## GeTeSe in P1
r2SCAN+rVV10 results
average electron effective mass: 0.85 m₀

## BaNiPaSe₄ in P2₁/m
r2SCAN+rVV10 results
DOS at the Fermi level (SOC included): 0.29 per eV per atom

## SrRh₂SnP in P4/nmm
DFT (r2SCAN) results
heat of formation: -0.83 eV atom⁻¹

## BaZnAl₂ in R3m
DFT (r2SCAN) results
partial DOS of Ba 5d states at EF per eV and Ba atom: 0.86
partial DOS of Zn 3d states at EF per eV and Zn atom: 0.011
partial DOS of Al 3p states at EF per eV and Al atom: 0.32